Computed values

With r²SCAN+U, we obtain for Ba2 Fe1 Nb1 O6 [Fm$\bar{3}$m] a F$_{vib}$(50 K) of 55 meV atom⁻¹, a F$_{vib}$(100 K) of 53 meV atom⁻¹, a F$_{vib}$(200 K) of 43 meV atom⁻¹, a F$_{vib}$(298 K) of 23 meV atom⁻¹, a F$_{vib}$(600 K) of -75 meV atom⁻¹ and a F$_{vib}$(1000 K) of -261 meV atom⁻¹.

Calculations on Ir1 Si1 Y1 [Pnma] with r2SCAN meta-GGA yield a F$_{vib}$(50 K) of 35 meV atom⁻¹, a F$_{vib}$(100 K) of 32 meV atom⁻¹, a F$_{vib}$(200 K) of 14 meV atom⁻¹, a F$_{vib}$(298 K) of -14 meV atom⁻¹, a F$_{vib}$(600 K) of -141 meV atom⁻¹ and a F$_{vib}$(1000 K) of -369 meV atom⁻¹.

With r²SCAN+rVV10, we obtain for Cd2 K1 P2 Rb1 [P$\bar{3}$m1] a F$_{vib}$(50 K) of 25 meV atom⁻¹, a F$_{vib}$(100 K) of 18 meV atom⁻¹, a F$_{vib}$(200 K) of -7 meV atom⁻¹, a F$_{vib}$(298 K) of -44 meV atom⁻¹, a F$_{vib}$(600 K) of -200 meV atom⁻¹ and a F$_{vib}$(1000 K) of -466 meV atom⁻¹.

Calculations on Si(NH$_{3}$)$_{2}$F$_{4}$·2NH$_{3}$ [Cmce] with r²SCAN+rVV10 yield a F$_{vib}$(50 K) of 219 meV atom⁻¹, a F$_{vib}$(100 K) of 218 meV atom⁻¹, a F$_{vib}$(200 K) of 212 meV atom⁻¹, a F$_{vib}$(298 K) of 201 meV atom⁻¹, a F$_{vib}$(600 K) of 145 meV atom⁻¹ and a F$_{vib}$(1000 K) of 34 meV atom⁻¹.

With r2SCAN meta-GGA, we obtain for C3 Ca3 Co1 N3 [P6$_{3}$/m] a F$_{vib}$(50 K) of 85 meV atom⁻¹, a F$_{vib}$(100 K) of 83 meV atom⁻¹, a F$_{vib}$(200 K) of 73 meV atom⁻¹, a F$_{vib}$(298 K) of 55 meV atom⁻¹, a F$_{vib}$(600 K) of -33 meV atom⁻¹ and a F$_{vib}$(1000 K) of -203 meV atom⁻¹.

Calculations on GeSiON2 [P21] with r2SCAN meta-GGA yield a F$_{vib}$(50 K) of 100 meV atom⁻¹, a F$_{vib}$(100 K) of 99 meV atom⁻¹, a F$_{vib}$(200 K) of 94 meV atom⁻¹, a F$_{vib}$(298 K) of 83 meV atom⁻¹, a F$_{vib}$(600 K) of 21 meV atom⁻¹ and a F$_{vib}$(1000 K) of -112 meV atom⁻¹.

Calculations on Ba1 In1 P1 [Pnma] with r²SCAN+rVV10 yield a F$_{vib}$(50 K) of 24 meV atom⁻¹, a F$_{vib}$(100 K) of 18 meV atom⁻¹, a F$_{vib}$(200 K) of -7 meV atom⁻¹, a F$_{vib}$(298 K) of -43 meV atom⁻¹, a F$_{vib}$(600 K) of -198 meV atom⁻¹ and a F$_{vib}$(1000 K) of -462 meV atom⁻¹.

Calculations on La1 P1 S1 [Pnma] with r2SCAN meta-GGA yield a F$_{vib}$(50 K) of 37 meV atom⁻¹, a F$_{vib}$(100 K) of 34 meV atom⁻¹, a F$_{vib}$(200 K) of 18 meV atom⁻¹, a F$_{vib}$(298 K) of -8 meV atom⁻¹, a F$_{vib}$(600 K) of -131 meV atom⁻¹ and a F$_{vib}$(1000 K) of -352 meV atom⁻¹.

Calculations on Ag1 Ba1 F1 S1 [P4/nmm] with r2SCAN meta-GGA yield a F$_{vib}$(50 K) of 26 meV atom⁻¹, a F$_{vib}$(100 K) of 21 meV atom⁻¹, a F$_{vib}$(200 K) of -3 meV atom⁻¹, a F$_{vib}$(298 K) of -38 meV atom⁻¹, a F$_{vib}$(600 K) of -188 meV atom⁻¹ and a F$_{vib}$(1000 K) of -446 meV atom⁻¹.

With r²SCAN+U, we obtain for LaCrSbO6 [Cc] a F$_{vib}$(50 K) of 69 meV atom⁻¹, a F$_{vib}$(100 K) of 67 meV atom⁻¹, a F$_{vib}$(200 K) of 58 meV atom⁻¹, a F$_{vib}$(298 K) of 42 meV atom⁻¹, a F$_{vib}$(600 K) of -44 meV atom⁻¹ and a F$_{vib}$(1000 K) of -212 meV atom⁻¹.

With r2SCAN meta-GGA, we obtain for CrAsSe [P213] a F$_{vib}$(50 K) of 35 meV atom⁻¹, a F$_{vib}$(100 K) of 32 meV atom⁻¹, a F$_{vib}$(200 K) of 16 meV atom⁻¹, a F$_{vib}$(298 K) of -10 meV atom⁻¹, a F$_{vib}$(600 K) of -133 meV atom⁻¹ and a F$_{vib}$(1000 K) of -355 meV atom⁻¹.

Calculations on Mg7 Ni1 O16 Si4 [P$\bar{1}$] with r²SCAN+U yield a F$_{vib}$(50 K) of 86 meV atom⁻¹, a F$_{vib}$(100 K) of 86 meV atom⁻¹, a F$_{vib}$(200 K) of 81 meV atom⁻¹, a F$_{vib}$(298 K) of 70 meV atom⁻¹, a F$_{vib}$(600 K) of 4 meV atom⁻¹ and a F$_{vib}$(1000 K) of -136 meV atom⁻¹.

With r²SCAN+rVV10, we obtain for Lu1 Rb2 S4 Sc1 [P$\bar{3}$m1] a F$_{vib}$(50 K) of 32 meV atom⁻¹, a F$_{vib}$(100 K) of 28 meV atom⁻¹, a F$_{vib}$(200 K) of 9 meV atom⁻¹, a F$_{vib}$(298 K) of -20 meV atom⁻¹, a F$_{vib}$(600 K) of -154 meV atom⁻¹ and a F$_{vib}$(1000 K) of -390 meV atom⁻¹.

Calculations on alpha-Sr$_{2}$Cu(BO$_{3}$)$_{2}$ with r2SCAN meta-GGA yield a F$_{vib}$(50 K) of 87 meV atom⁻¹, a F$_{vib}$(100 K) of 85 meV atom⁻¹, a F$_{vib}$(200 K) of 76 meV atom⁻¹, a F$_{vib}$(298 K) of 59 meV atom⁻¹, a F$_{vib}$(600 K) of -23 meV atom⁻¹ and a F$_{vib}$(1000 K) of -183 meV atom⁻¹.

Calculations on C3H5AgOS2 [P21/c] with r²SCAN+rVV10 yield a F$_{vib}$(50 K) of 182 meV atom⁻¹, a F$_{vib}$(100 K) of 180 meV atom⁻¹, a F$_{vib}$(200 K) of 171 meV atom⁻¹, a F$_{vib}$(298 K) of 157 meV atom⁻¹, a F$_{vib}$(600 K) of 91 meV atom⁻¹ and a F$_{vib}$(1000 K) of -37 meV atom⁻¹.

Calculations on F5 Fr1 K4 [C2/m] with r2SCAN meta-GGA yield a F$_{vib}$(50 K) of 26 meV atom⁻¹, a F$_{vib}$(100 K) of 21 meV atom⁻¹, a F$_{vib}$(200 K) of -1 meV atom⁻¹, a F$_{vib}$(298 K) of -34 meV atom⁻¹, a F$_{vib}$(600 K) of -180 meV atom⁻¹ and a F$_{vib}$(1000 K) of -433 meV atom⁻¹.

Calculations on CaAg2V4O12 [P4/nbm] with r2SCAN meta-GGA yield a F$_{vib}$(50 K) of 68 meV atom⁻¹, a F$_{vib}$(100 K) of 66 meV atom⁻¹, a F$_{vib}$(200 K) of 54 meV atom⁻¹, a F$_{vib}$(298 K) of 35 meV atom⁻¹, a F$_{vib}$(600 K) of -60 meV atom⁻¹ and a F$_{vib}$(1000 K) of -240 meV atom⁻¹.

With r2SCAN meta-GGA, we obtain for As1 O5 Sb1 [C2/c] a F$_{vib}$(50 K) of 79 meV atom⁻¹, a F$_{vib}$(100 K) of 77 meV atom⁻¹, a F$_{vib}$(200 K) of 69 meV atom⁻¹, a F$_{vib}$(298 K) of 54 meV atom⁻¹, a F$_{vib}$(600 K) of -25 meV atom⁻¹ and a F$_{vib}$(1000 K) of -183 meV atom⁻¹.

With r2SCAN meta-GGA, we obtain for Al1 B6 O18 Sr6 Y1 [R$\bar{3}$] a F$_{vib}$(50 K) of 90 meV atom⁻¹, a F$_{vib}$(100 K) of 88 meV atom⁻¹, a F$_{vib}$(200 K) of 80 meV atom⁻¹, a F$_{vib}$(298 K) of 64 meV atom⁻¹, a F$_{vib}$(600 K) of -14 meV atom⁻¹ and a F$_{vib}$(1000 K) of -170 meV atom⁻¹.

With r2SCAN meta-GGA, we obtain for L12 Cu$_{3}$Al a F$_{vib}$(50 K) of 35 meV atom⁻¹, a F$_{vib}$(100 K) of 32 meV atom⁻¹, a F$_{vib}$(200 K) of 16 meV atom⁻¹, a F$_{vib}$(298 K) of -10 meV atom⁻¹, a F$_{vib}$(600 K) of -133 meV atom⁻¹ and a F$_{vib}$(1000 K) of -356 meV atom⁻¹.

With r²SCAN+rVV10, we obtain for Ba1 Ca4 Te5 [C2/m] a F$_{vib}$(50 K) of 20 meV atom⁻¹, a F$_{vib}$(100 K) of 14 meV atom⁻¹, a F$_{vib}$(200 K) of -13 meV atom⁻¹, a F$_{vib}$(298 K) of -51 meV atom⁻¹, a F$_{vib}$(600 K) of -212 meV atom⁻¹ and a F$_{vib}$(1000 K) of -487 meV atom⁻¹.

Calculations on 9R-BaMnO$_{3}$ with r²SCAN+U yield a F$_{vib}$(50 K) of 63 meV atom⁻¹, a F$_{vib}$(100 K) of 61 meV atom⁻¹, a F$_{vib}$(200 K) of 51 meV atom⁻¹, a F$_{vib}$(298 K) of 33 meV atom⁻¹, a F$_{vib}$(600 K) of -58 meV atom⁻¹ and a F$_{vib}$(1000 K) of -234 meV atom⁻¹.

With r²SCAN+U, we obtain for Ca1 Ni1 O6 Ru1 [C2] a F$_{vib}$(50 K) of 70 meV atom⁻¹, a F$_{vib}$(100 K) of 69 meV atom⁻¹, a F$_{vib}$(200 K) of 60 meV atom⁻¹, a F$_{vib}$(298 K) of 45 meV atom⁻¹, a F$_{vib}$(600 K) of -37 meV atom⁻¹ and a F$_{vib}$(1000 K) of -200 meV atom⁻¹.

With r2SCAN meta-GGA, we obtain for Al1 H4 K1 [Pnma] a F$_{vib}$(50 K) of 130 meV atom⁻¹, a F$_{vib}$(100 K) of 128 meV atom⁻¹, a F$_{vib}$(200 K) of 117 meV atom⁻¹, a F$_{vib}$(298 K) of 100 meV atom⁻¹, a F$_{vib}$(600 K) of 23 meV atom⁻¹ and a F$_{vib}$(1000 K) of -125 meV atom⁻¹.